{"formula": "Mo2Ta2S3Te5", "sg": "P3m1", "case": "on the lattice of Mo2V2S3Te5", "xc": "r2SCAN+rVV10", "nearest-neighbor distance averaged over all atoms [Å]": 2.598}
{"formula": "In3Ga2P2As3", "sg": "Imm2", "case": "ε_biax = -3.6% in the (010) plane, all other strains zero", "xc": "DFT-HSE06", "nearest-neighbor distance averaged over all atoms [Å]": 2.445, "shortest bond length from P to its first coordination sphere [Å]": 2.350, "d_max from P to its first coordination shell [Å]": 2.501}